Calculated properties

DFT-LDA gives the (110) face of tetragonal TiNbO4 (I41md, no. 109) (4.7 Å thin film) a calculated band-gap energy of 0.00 eV. optPBE-vdW predicts that Ti2AlN (R3m) has a density of states within about 0.4 eV of the Fermi energy of 0.467 states/eV per atom. GGA-PBEsol gives the (10-10) face of rhombohedral SrThCl6 (R-3, no. 148) (9.8 Å thin film) a VBM depth below vacuum of 6.72 eV. TPSS gives orthorhombic Ca2Pd3Pt3Al4 (Cmmm, no. 65) (remark: doubtful: it includes the strain energy of another functional's geometry) an excess enthalpy over a mechanical mixture of P6/mmm CaPt3Al2 and P6/mmm CaPd3Al2 of -9.842 meV/atom. HSE predicts that Cl-site Br (Br_Cl) in a sheet of SbSeCl (on 1 of 12 sublattice sites) (remark: doubtful: it includes the strain energy of another functional's geometry) has a substitution energy of 0.16 eV. HSE gives rhombohedral CaIn2TiO6 (R3, no. 146) a calculated largest spacing between adjacent energy levels near the Fermi level of 4.308 eV and a calculated ε(lowest unoccupied) − ε(highest occupied) of 4.308 eV. HSE12s gives Pt-site Sc (Sc_Pt) in L12 TiPt3 (on 1 of 24 sublattice sites) a density of states within about 0.4 eV of the Fermi energy of 0.454 states/eV per atom. HSE predicts that a neutral O vacancy defect (Va_O) (4-fold site) in trigonal CsVS2O8 (P-3, no. 147) (supercell size: 36 atoms) (remark: doubtful) has a calculated largest spacing between adjacent energy levels near the Fermi level of 3.198 eV.